Computed values

- hexagonal La2O3 (P-3m1), N on O's site next to a vacancy of O, charge 0, spin 1/2, on the O site with 6 La at a mean 2.73 Å and the O site with 4 La at a mean 2.39 Å, about Cs symmetry, nucleus: La with 6 O at 2.30 to 2.71 Å, 3.91 Å from the atom with the most spin, mean of 2 alike: HSE06 (remark: the isotropic part lacks core polarization) isotropic HFCC for lanthanum-139 139 MHz, axial component T of the ¹³⁹La A-tensor (A∥ = a_iso + 2T) 23.0 MHz
- GaP(110) at zero adsorbate coverage, etch step COF2(g) → COF (on 1 P) + F (on 1 Ga) (COF2 breaking its C-F bond), surface unit cell of 1.25 nm²: RPBE//r2SCAN+rVV10 (remark: not checked against measurements) reaction energy with the separated reactants as the zero of energy -0.57 eV
- amorphous InGaZnO4 of low density (4.75 g/cm³), In atom (neighbours O at 2.11, 2.21, 2.23, 2.24 and 2.26 Å; nearest metal Zn at 2.96 Å; 1.99 Å from the defect) at an O vacancy holding one H (charge 0; as H on metal; the missing O was bonded to 3 In; nearest metals In at 1.8 Å, In at 2.0 Å, In at 2.2 Å, Zn at 3.1 Å and Zn at 3.3 Å): HSE06 on r2SCAN geometries (remark: not checked against measurements; a learned potential made the glass; it may ionize in a larger cell; this method's Ga and In couplings were 30 to 70% too small in two measured radicals; the isotropic part lacks core polarization; this form is never the stable one in HSE06) isotropic hyperfine parameter a for In-115 1595 MHz, principal hyperfine parameter A_ii of ¹¹⁵In (smallest in magnitude) 1544 MHz, ¹¹⁵In HFCC (intermediate-magnitude principal component) 1548 MHz, ¹¹⁵In HFCC (largest-magnitude principal component) 1694 MHz
- NiSi2 (nickel disilicide) (#225), Bi-on-Ni substitution, chemical potentials bounded by the elemental phases or spontaneous vacancy formation, competing compounds not considered: PBEsol on r2SCAN geometries (remark: not checked against measurements) heat of solution of bulk bismuth at the Ni-rich limit 7.05 eV, heat of solution of bulk bismuth at the Si-rich limit 5.70 eV
- aqueous cleavage of the Si-H bond of SiH(NH2)2-H (a cluster model of hydrogen-rich nitride or polysilazane) by HF, plus 3 explicit H2O, etchant conc. 1 M, proceeding associatively: LC-ωPBE-D3(BJ)/SMD//B3LYP-D4 (remark: this method missed its lab check) Gibbs energy change ΔG for forming the prereaction complex from the separated reactants at 25 °C 4.7 kJ mol⁻¹, G_rel of the 1st TS (forming Si–F bond, 25 °C, zero at separated reactants) 17.5 kJ mol⁻¹, relative free energy ΔG of the adduct IM1 at 25 °C (separated reactants taken as zero) -49.2 kJ mol⁻¹, relative Gibbs energy of TS2 at 25 °C (forming Si–O bond, 2 H transfers, separated reactants = 0) 19.1 kJ mol⁻¹, ΔG of the second intermediate vs. separated reactants (adduct, 25 °C) -70.8 kJ mol⁻¹, Gibbs free energy of TS3 relative to the free reactants at 25 °C (Si–H breaks and H transfer) 16.3 kJ mol⁻¹
- amorphous ternary oxide containing indium and gallium in a mole ratio of 1 to 2, O atom (neighbours Ga at 1.81 Å (which has 4 O), Ga at 1.87 Å (4 O), In at 2.17 Å (4 O); 2.36 Å from the defect) at interstitial H (charge -1; as H on metal; nearest metals Ga at 1.8 Å, In at 2.0 Å, In at 2.7 Å, Ga at 3.2 Å and In at 3.4 Å): HSE06 on r2SCAN geometries (remark: such values missed their lab check; a learned potential made the glass; usually not the lowest form at this charge) ¹⁷O quadrupole coupling C_Q (eQV_zz/h) 5.10 MHz, asymmetry parameter of the nuclear quadrupole interaction 0.42
- protolytic ligand substitution of ReF6(g) with (CH3)3CNH2(g) that produces Re((CH3)3CNH)F5(g) and releases HF(g): r2SCAN-D4//ωB97X-D3(BJ) (remark: the same calculation in ωB97M-V missed its lab check on transition metals' reaction enthalpies; strong spin-orbit coupling is left out) reaction enthalpy ΔH_r (298 K) -46.3 kJ mol⁻¹
- C (Fd-3m), Se on C's site, net spin 1 μB at charge +1 and 0 μB at charge 0: HSE06 (remark: such values missed their lab check) lattice relaxation energy in charge state +1, starting from the relaxed structure of charge state 0 0.41 eV, electron–phonon coupling strength (Huang–Rhys factor) in charge state +1, from the geometry of charge state 0 8.3, effective phonon frequency ħΩ for charge state +1 in the +1/0 configuration coordinate diagram 50 meV, lattice relaxation energy in charge state 0, starting from the relaxed structure of charge state +1 0.41 eV, electron–phonon coupling strength (Huang–Rhys factor) in charge state 0, from the geometry of charge state +1 7.6, effective phonon frequency ħΩ for charge state 0 in the +1/0 configuration coordinate diagram 54 meV
- α-cristobalite SiO2(101) surface with 4.9 single silanol groups per nm², band of the bend of OH bonded to Si (mixed with the Si-O stretch of OH bonded to Si; motion of the slab's own bonds; the lower in wavenumber of 2 such; one mode per cell) at the reacting site before the step O-SiMe3* + SiCl4 → O-SiCl3* + SiMe3Cl (earlier: SiMe3(NMe2) binds at O-H and loses NMe2 as HNMe2), 1.6 nm² supercell: r2SCAN+rVV10 (remark: such values missed their lab check in r2SCAN+rVV10) harm. freq. 885 cm-1
- one excess Ca atom in amorphous Si-rich silicon nitride (SiN) hydrogenated to 13 at.% H, charge state 0, averaged over cells: PBEsol on r2SCAN geometries (remark: not checked against measurements; the glass is a bond-switching model; charge or spin leaves the guest in some cells; a lower path may be missing) barrier for 10 Å migration out of its deepest site 2.20 eV
- amorphous multicomponent oxide with In, Ga and Zn cations in a mole ratio of 1:3:2, O atom (neighbours Ga at 1.86 Å (which has 4 O), Zn at 1.95 Å (4 O), Zn at 1.97 Å (4 O), In at 2.32 Å (6 O)), pristine structure from quench run 7, 1 eV line broadening, absolute energy scale set by the measured peak of ZnO: r2SCAN with a full core hole (remark: not checked against measurements; a learned potential made the glass) X-ray absorption cross-section σ at O K-edge peak 1 of 3 1.38 Mb, absolute height of the 2nd of 3 peaks in the oxygen K-edge absorption spectrum 0.95 Mb, O K-edge XANES peak cross-section (peak 3 of 3) 0.44 Mb
- surface reaction CH2OH* → CH2* + OH* on the Si termination of HfSi(210) indexed with b < c < a: rev-vdW-DF2 (remark: not checked against measurements) reaction energy for separately adsorbed reactants and products -1.66 eV